formula, space group, system, method, remark, result
rhombohedral BiAlO3, "R3c, rhombohedral", relaxed from P1, MACE-MPA-0 (machine-learned potential), -, formation energy from the elements -2.23 eV/atom
ordered Sc0.5In0.5N, "Imma, orthorhombic", -, GGA-PBEsol, doubtful, "relative permittivity ε_r (electronic contribution, averaged over directions) 9.677; directionally averaged long-wavelength refractive index 3.111"
KBBF (KBe2BO3F2), -, "ε_biax = -2.25% in the (0001) plane, all other strains zero", GGA-PBE, -, orientationally averaged effective hole mass (harmonic average) 2.021 m0; energy relative to the unstrained structure 11.97 meV atom⁻¹; ⟨σ_∥⟩ (tension positive) -6.682 GPa
ordered Ga0.5Al0.5As, "Pmn2_1, orthorhombic", -, GGA-PBEsol, -, theoretical smallest direct gap 1.123 eV
In2AlSb3, "P3m1, trigonal", -2% uniaxial deformation along [11-20], DFT-LDA, -, mean strain normal to the load axis 0.555 %
delafossite ScCuO2, "R-3m, rhombohedral", +2.25% shear deformation between [11-20] and [1-100], GGA-PBEsol, doubtful, orientationally averaged effective hole mass (harmonic average) 0.885 m0
Si2CGe, "P3m1, trigonal", -1.2% uniaxial deformation along [0001], WC, -, D(E) averaged from about 0.2 eV below to about 0.2 eV above E_F 0.212 states/eV per atom; Fermi-surface average of v_F 4.739 10⁵ m/s
Co2Ni2SiGe3, "Pm, monoclinic", -1% uniaxial deformation along [010], MACE-MPA-0 (machine-learned potential), -, energy relative to the unstrained structure 0.211 meV atom⁻¹; uniaxial tensile stress (negative in compression) -0.514 GPa